Simulation summary

According to r²SCAN on HSE06 geometries, interstitial N in α-Al2O3 (R-3c) (charge 0, spin 1/2, about C1 symmetry, nucleus: Al with 5 O at 1.83 to 2.08 Å and 1 N at 1.92 Å, 1.92 Å from the atom with the most spin) (remark: the isotropic part lacks core polarization) has an isotropic ²⁷Al hyperfine coupling a of -18.6 MHz and an axial ²⁷Al hyperfine coupling b (A∥ = a + 2b) of 0.61 MHz.
According to DD-r²SCAN, Zr on Hf's site in monoclinic HfO2 (P21/c) (net spin 0 μB at charge 0 and 1 μB at charge -1) has a mass-weighted displacement ΔQ between the charge states (0/-1) of 1.79 amu^½ Å and a largest displacement of an atom between the charge states (0/-1) of 0.18 Å.
According to ωB97M-V//ωB97X-D3(BJ), AcOH → CH3CO + OH (gas phase) (parent molecule: acetic acid) (remark: not checked against measurements) has a bond dissociation energy at 0 K of 4.66 eV.
According to HSE06-D3(BJ)//r²SCAN+rVV10 with a ωB97M-V cluster correction, the etch step (*O)2SiF2 + HF(g) + H2O(g) → (*O)SiF3 + *OH + H2O(g) (HF breaking the Si-O back bond, with H2O as the proton's relay) on non-crystalline SiO2 bearing 4.1 fluorine atoms per nm² (central Si with r(Si–F) = 1.56, 1.58 Å and r(Si–O) = 1.60, 1.61 Å before reaction, scissile bond 1.61 Å, A_cell = 1.45 nm²) (remark: r2SCAN+rVV10 missed its lab check on barriers; one patch of a glass that a learned potential made; one site of one small amorphous model; the surface is metastable, as it has a lower form) has an activation barrier (from the adsorbed state) of 0.36 eV, a transition-state energy (relative to the separated reactants) of -0.52 eV, a reverse barrier (from the adsorbed products) of 0.37 eV and an overall barrier (largest rise from any state to a later one, desorption included) of 0.55 eV.
At the rev-vdW-DF2 level, the reaction HiPr-amd* → iPr-amd* + H* on Al/Ni-terminated NiAl(110) (HiPr-amd: N,N'-diisopropylacetamidine, iPr-amd: N,N'-diisopropylacetamidinate) (remark: this method missed its lab check) shows an activation barrier from the adsorbed reactant of 0.60 eV and an energy of the transition state relative to the gas-phase reactant of -0.80 eV.
According to r²SCAN+SOC + Boltzmann transport with a constant mean free path, A15 Nb3In (relaxed using the r2SCAN functional) (remark: the same calculation in r2SCAN missed its lab check; the lattice has imaginary phonons at 295 K in one or more functionals; the mean Hall coefficient's sign depends on the scattering that is assumed) has an ordinary weak-field Hall coefficient at 295 K (negative if electron-like) of -0.667 ×10⁻¹⁰ m³/C.
At the ωB97M-V/SMD//B3LYP-D4 level, the first transition state in the aqueous cleavage of the Si-N bond of Si(NHSiH3)3-NH2 (a cluster model of silicon nitride) by water (helped by ethylenediamine) (3 further explicit waters, etchant at 1 mol/L, associative path; at this point: Si-O forms and H transfer) shows a Si-N Wiberg bond order (bond to the leaving group) of 0.74, an intrinsic atomic orbital charge on the central Si of 1.68 e, an intrinsic atomic orbital charge on the leaving N of -0.99 e and a Si-O Wiberg bond order (forming bond) of 0.41.
According to ωB97X-D3(BJ), gaseous Co(CO)2(NO)(N2)⁺ (doublet, cation of: dicarbonyl(dinitrogen)(nitrosyl)cobalt) has a shortest Co-C distance (center to ligand) of 1.956 Å, a longest Co-C distance (center to ligand) of 1.984 Å, a shortest Co-N distance (center to ligand) of 1.830 Å, a longest Co-N distance (center to ligand) of 2.088 Å, a C-Co-C angle of 99 degrees and a smallest C-Co-N angle of 100 degrees.
At the ωB97M-V/SMD//B3LYP-D4 level, the aqueous cleavage of the Sn-O bond of Sn(OH)3-OGa(OH)2(H2O) (a cluster model of an oxide of In, Ga, Zn or Sn, such as IGZO or ITO) by H2O2 (keeping its O-O bond) (microsolvated by 3 additional H2O, etchant at 1 M, associative route (new group binds the metal first), not the lowest identified) (remark: this method missed its lab check; the metal has fewer neighbors than in many solids, so may react far more easily than its film; the metal may hold too few waters; ωB97M-V's barriers on metals are below measured ones; forms with a further bridge, which can be much lower, were left out) shows a Gibbs energy barrier at 25 °C (largest rise from the reactants or any minimum reached first) of 58.4 kJ/mol.
At the rev-vdW-DF2 level, an adatom of Au on free-standing monolayer 2H-MoSe2 (remark: not checked against measurements) shows a binding energy of the free neutral atom to the sheet (positive if bound) of 0.94 eV.
According to optB88-vdW//rev-vdW-DF2, the reaction Co(iPr-amd)2* → Co(CH3CH(CH2)NC(CH3)NCH(CH3)CH3)(iPr-amd)* + H* on Co/Si-terminated CoSi(100) (iPr-amd: N,N'-diisopropylacetamidinate) (remark: the same calculation in rev-vdW-DF2 missed its lab check; the barrier may be too low, as DFT didn't follow the whole path) has an energy of the transition state relative to the gas-phase reactant of -3.81 eV.
At the DLPNO-CCSD(T)/CBS//B3LYP-D4 plus ωB97M-V/SMD solvation level, the aqueous oxidation of the Si-H bond of Si(SiH3)F2-H (a cluster model of silicon) by H2O2 (3 further explicit waters, etchant at 1 mol/L, multistep oxidation) (remark: this method missed its lab check) shows a Gibbs energy of the reactant complex relative to the separated reactants (25 °C) of 30.3 kJ/mol, a Gibbs energy of the first transition state relative to the separated reactants (Si-O forms and H transfer, 25 °C) of 47.5 kJ/mol, a Gibbs energy of the intermediate relative to the separated reactants (adduct, 25 °C) of 42.1 kJ/mol, a Gibbs energy of the second transition state relative to the separated reactants (H-O forms, Si-H breaks, O-O breaks and H transfer, 25 °C) of 94.4 kJ/mol and a Gibbs energy of the product complex relative to the separated reactants (25 °C) of -444.8 kJ/mol.
At the r²SCAN level, a Co_i center in diamond cubic Si (M_tot = 2 μ_B at q = +1, M_tot = 1 μ_B at q = 0) (remark: the spin is unsure; this method missed its lab check) shows a transition level above valence band (+1/0) of 0.55 eV and a transition level below conduction band (+1/0) of 0.22 eV. Experiment gives Si (Fd-3m) a defect level above the valence band of 0.31 eV (for Co, donor, assigned to interstitial Co, site assignment unconfirmed).
At the r²SCAN+rVV10 level, the reaction O-H* + Ru(C6H6)(chd) → O-Ru(C6H6)(chd·H)* (Ru(C6H6)(chd) = (benzene)(1,3-cyclohexadiene)ruthenium) on OH-covered Cu2O(100) (5.6 bridging OH per nm²), a model for native Cu oxide (supercell area of 1.43 nm²) (remark: not checked against measurements) shows a reaction energy (from the separated reactants to the adsorbed products) of -0.42 eV.
At the LAK on r²SCAN geometries level, an O atom (bonded to 1 In and 3 Zn; 3.01 Å from the defect) at an O vacancy (charge 0; the missing O was bonded to 2 In and 2 Zn; nearest metals In at 1.7 Å, Zn at 2.3 Å, In at 2.5 Å, Zn at 2.6 Å and Zn at 3.1 Å) in amorphous In-Zn oxide (In:Zn = 1:3) (remark: such values missed their lab check; a learned potential made the glass; it may ionize in a larger cell; includes a lasting rearrangement of the glass) shows a quadrupole coupling C_Q of ¹⁷O of 2.49 MHz.
At the r²SCAN level, an O atom (bonded to 2 In and 2 Zn; 1.68 Å from the defect) at interstitial H (charge +1; as a hydroxyl; nearest metals In at 2.6 Å, Zn at 2.6 Å, In at 2.7 Å, In at 2.9 Å and In at 3.0 Å) in amorphous In-Zn oxide (In:Zn = 1:1) (remark: such values missed their lab check; a learned potential made the glass; includes a lasting rearrangement of the glass) shows a quadrupole coupling C_Q of ¹⁷O of -2.96 MHz and a field-gradient asymmetry η of 0.33.